Computed values

At the r²SCAN+rVV10 level, Cr2PtO8 (C2/m) shows a d_NN(Cr–O) of 1.56 Å and a d_NN(Pt–O) of 1.95 Å.

At the r²SCAN level, Sr4MgSi2N6 (Fddd) (at 600 K) shows a median speed of the phonons responsible for heat conduction along the hardest heat-flow direction of 2.0 km s⁻¹ and a median lifetime of heat-carrying phonons along the direction of lowest thermal conductivity of 1.9 ps.

According to r²SCAN, VCu3TeS3 (R3m) has a per-axis rms displacement of Cu atoms from equilibrium at 0 K of 0.049 Å, a per-axis rms displacement of V atoms from equilibrium at 0 K of 0.039 Å, a per-axis rms displacement of Te atoms from equilibrium at 0 K of 0.038 Å and a per-axis rms displacement of S atoms from equilibrium at 0 K of 0.049 Å.

According to r²SCAN, Ti8ON4 (P-4m2) has a frequency-pressure slope of the highest phonon mode of 3.2 cm-1/GPa, a mode Grüneisen parameter of the highest-frequency phonon of 1.04, a minimum mode Grüneisen parameter γ_min (ω ≥ 50 cm-1) of 0.68 and a volumetric elastic modulus of 211 GPa.

According to HSE06 + SOC, holes in InNbO4 (P2/c) has a Seebeck coefficient S at T = 900 K and doping concentration 1e+18 cm⁻³ of 861 μV/K, a Seebeck coefficient S at T = 900 K and doping concentration 1e+19 cm⁻³ of 663 μV/K, a Seebeck coefficient S at T = 900 K and doping concentration 1e+20 cm⁻³ of 465 μV/K and a Seebeck coefficient S at T = 900 K and doping concentration 1e+21 cm⁻³ of 270 μV/K.

At the r²SCAN+rVV10 level, (C6H8N4)I2 (C2/m) (remark: without LO-TO splitting) shows an ω_max(Γ) of 3338 cm⁻¹.

At the r²SCAN level, ilmenite-type ZnSnO3 (R-3) (at 300 K) shows a cubic-to-harmonic force ratio in percent at classical thermal displacements of 15, a 4ph percentage of the scattering rate of heat-carrying modes of 12 and a 100 × κ_C/(κ_P + κ_C) of 5.

According to r²SCAN, strontium orthotellurate (P21/c) has a root mean square displacement (RMSD) of Sr along the crystallographic a axis at 298 K of 0.087 Å, a u_rms(Sr) along b at 298 K of 0.084 Å, a root-mean-square displacement of strontium along the c axis at 298 K of 0.088 Å, a root mean square displacement (RMSD) of Te along the crystallographic a axis at 298 K of 0.059 Å, a u_rms(Te) along b at 298 K of 0.058 Å and a root-mean-square displacement of tellurium along the c axis at 298 K of 0.058 Å.

At the r²SCAN + SOC level, free carriers (electrons) in RhScSi2 (Pnma) (remark: The undoped crystal's own electrons and holes change the coefficient by 10 μV/K or more up to 10²¹ per cm³ at 300 K, up to 10²¹ at 600 K and up to 10²¹ at 900 K, and the second set's often at heavier doping and lower temperature too. Those values, of which some even have their sign reversed, hang on the overlap, and on giving electrons and holes the same relaxation time. HSE06 gives these bands no gap) shows a Seebeck coefficient S at T = 900 K and doping concentration 1e+18 cm⁻³ of 9 μV/K, a Seebeck coefficient S at T = 900 K and doping concentration 1e+19 cm⁻³ of 10 μV/K, a Seebeck coefficient S at T = 900 K and doping concentration 1e+20 cm⁻³ of 10 μV/K and a Seebeck coefficient S at T = 900 K and doping concentration 1e+21 cm⁻³ of 9 μV/K.

According to HSE06 + SOC, p-type conduction in NbLa2KO6 (C2/m) (remark: The holes are so heavy that they may hop rather than move in bands, which the calculation assumes) has a Seebeck coefficient S at T = 900 K and doping concentration 1e+18 cm⁻³ of 841 μV/K, a Seebeck coefficient S at T = 900 K and doping concentration 1e+19 cm⁻³ of 643 μV/K, a Seebeck coefficient S at T = 900 K and doping concentration 1e+20 cm⁻³ of 444 μV/K and a Seebeck coefficient S at T = 900 K and doping concentration 1e+21 cm⁻³ of 245 μV/K.

At the r²SCAN level, Ru2YP2 (I4/mmm) shows a per-axis rms displacement of Y atoms from equilibrium at 0 K of 0.039 Å, a per-axis rms displacement of Ru atoms from equilibrium at 0 K of 0.032 Å and a per-axis rms displacement of P atoms from equilibrium at 0 K of 0.043 Å.

At the HSE06 + SOC level, electrons in SrAl4Sb2O12 (I4/m) shows a Seebeck coefficient S at T = 600 K and doping concentration 1e+18 cm⁻³ of -474 μV/K, a Seebeck coefficient S at T = 600 K and doping concentration 1e+19 cm⁻³ of -280 μV/K and a Seebeck coefficient S at T = 600 K and doping concentration 1e+20 cm⁻³ of -111 μV/K.

According to r²SCAN + SOC, p-type conduction in Ag4SO4Te (P213) (remark: The undoped crystal's own electrons and holes change the coefficient by 10 μV/K or more up to 10¹⁸ per cm³ at 900 K, and the second set's often at heavier doping and lower temperature too. Those values hang on the gap, and on giving electrons and holes the same relaxation time. r2SCAN usually makes a gap too narrow. HSE06 gives these bands a gap of 1.73 eV; The holes are so heavy that they may hop rather than move in bands, which the calculation assumes) has a Seebeck coefficient S at T = 900 K and doping concentration 1e+18 cm⁻³ of 374 μV/K, a Seebeck coefficient S at T = 900 K and doping concentration 1e+19 cm⁻³ of 601 μV/K, a Seebeck coefficient S at T = 900 K and doping concentration 1e+20 cm⁻³ of 408 μV/K and a Seebeck coefficient S at T = 900 K and doping concentration 1e+21 cm⁻³ of 209 μV/K.

According to r²SCAN and HSE06, manganese carbodiimide (R-3m) has a wavenumber of the most intense infrared band of 2057 cm⁻¹, an integrated intensity of the strongest infrared absorption band of 4288 km/mol, a total infrared intensity of 5398 km/mol and an ω_LO,max of 2230 cm⁻¹.

At the r²SCAN+rVV10 level, GaMgAgSe3 (Cm) (at a temperature of 300 K) shows a cubic-to-harmonic force ratio in percent at classical thermal displacements of 22, a 4ph percentage of the scattering rate of heat-carrying modes of 31 and a 100 × κ_C/(κ_P + κ_C) of 6.

According to r²SCAN, La3BO3N2 (Pnma) has a root mean square displacement (RMSD) of La along the crystallographic a axis at 298 K of 0.071 Å, a u_rms(La) along b at 298 K of 0.069 Å, a root-mean-square displacement of lanthanum along the c axis at 298 K of 0.070 Å, a root mean square displacement (RMSD) of B along the crystallographic a axis at 298 K of 0.072 Å, a u_rms(B) along b at 298 K of 0.071 Å and a root-mean-square displacement of boron along the c axis at 298 K of 0.071 Å.